Simulation summary

At the HSE06 level, 4H-SiC (P63mc) (4H, hexagonal C site) shows a distance from C to Si (the 3 nearest Si) of 1.88 Å, a stretching force constant between C and Si (the 3 nearest Si) of 10.8 eV/Å², a distance from C to Si (the 4th nearest Si) of 1.89 Å and a stretching force constant between C and Si (the 4th nearest Si) of 10.1 eV/Å².